Computed values

With rMS-RPBEl, we obtain for Mo<sub>2</sub>Al<sub>3</sub> (I4/mmm) (on the lattice of Fe2Al3) a computed electronic band gap of 0.00 eV. Calculations on ZnBr2 (I-42d) with QSGW yield a computed electronic band gap of 6.52 eV. With HSE06, we obtain for CdSc<sub>4</sub>Sb<sub>4</sub>Se (R3m) a computed electronic band gap of 1.89 eV. Calculations on Na<sub>4</sub>HgP<sub>2</sub> (R-3m) with HSE06@PBE yield a computed electronic band gap of 1.60 eV. Calculations on Ti5Cu6Al (Immm) (-0.8% biaxial strain in the (010) plane) with r2SCAN yield a computed electronic band gap of 0.00 eV. Calculations on PbMgPF (P4/nmm) (on the lattice of BaMgPF) with LDA yield a computed electronic band gap of 0.90 eV. Calculations on Li<sub>2</sub>PbGeS<sub>3</sub>Se (Cmm2) (Cm order with 44% unlike pairs) with N12-SX yield a computed electronic band gap of 2.69 eV. Calculations on SrMg<sub>4</sub>O<sub>5</sub> (C2/m) with PBEsol yield a computed electronic band gap of 3.44 eV. Calculations on LiLa<sub>2</sub>FeO<sub>6</sub> (R-3) (+1.5% uniaxial strain along [0001], other dimensions held) with HSE06 (remark: not the ground state) yield a computed electronic band gap of 2.73 eV. Calculations on Mg<sub>4</sub>SiGeO<sub>8</sub> (F-43m) (-0.75% biaxial strain in the (001) plane) with HSE06 yield a computed electronic band gap of 6.06 eV. With HSE06, we obtain for Mn2FeGaN (P4/mmm) a computed electronic band gap of 0.00 eV. With PBEsol, we obtain for Rh<sub>2</sub>Co<sub>3</sub> (Fmmm) a computed electronic band gap of 0.00 eV. Calculations on eriochalcite (H<sub>4</sub>CuO<sub>2</sub>Cl<sub>2</sub>) (at 2.5 GPa) with HSE06+D3(BJ) yield a computed electronic band gap of 3.28 eV. Calculations on cubic perovskite TlNiF<sub>3</sub> (Pm-3m) (-1% biaxial strain in the (110) plane) with HSE06 yield a computed electronic band gap of 4.38 eV. With HSE06, we obtain for PbSn<sub>2</sub>ZnSe<sub>4</sub> (Pmm2) a computed electronic band gap of 0.00 eV. Calculations on RbNa<sub>2</sub>MnO<sub>4</sub> (I-4) with DD-r2SCANH yield a computed electronic band gap of 5.24 eV.